formula	space group	system	method	result	lab value
orthorhombic YWN₃	Pbca	nonmagnetic calculation	r2SCAN	density ρ 6.84 g/cm³; cohesion energy 6.50 eV/atom	-
La2Cr2B3	R-3m	-	r2SCAN	density ρ 5.84 g/cm³; decomposition energy (negative if stable) 142 meV/atom; cohesion energy 4.98 eV/atom; total density of states (TDOS) at EF 0.36 per eV per atom	-
monoclinic W₂Ge	P2₁/m	-	r2SCAN	density ρ 13.31 g/cm³; decomposition energy (negative if stable) 102 meV/atom; cohesion energy 6.50 eV/atom; total density of states (TDOS) at EF 0.32 per eV per atom	-
rhombohedral calcium nitride fluoride	R3̄m	-	r2SCAN	density ρ 3.07 g/cm³; decomposition energy (negative if stable) -70 meV/atom; cohesion energy 4.72 eV/atom	-
MgV2O6	C2/m	-	r2SCAN+rVV10	density ρ 3.78 g/cm³; decomposition energy (negative if stable) -13 meV/atom; cohesion energy 5.89 eV/atom	-
monoclinic magnesium metasilicate	C2/m	-	r2SCAN	density ρ 3.34 g/cm³; decomposition energy (negative if stable) 42 meV/atom; cohesion energy 6.01 eV/atom	MgSiO3 (enstatite, Pbca): density 3.2 g/cm³ (298 K)
orthorhombic TiInC	Pmmn	-	r2SCAN	density ρ 6.28 g/cm³; cohesion energy 5.53 eV/atom; total density of states (TDOS) at EF 0.24 per eV per atom	-
monoclinic InRhTiO₅	Cc	-	r2SCAN	density ρ 6.31 g/cm³; decomposition energy (negative if stable) 42 meV/atom; cohesion energy 5.40 eV/atom	-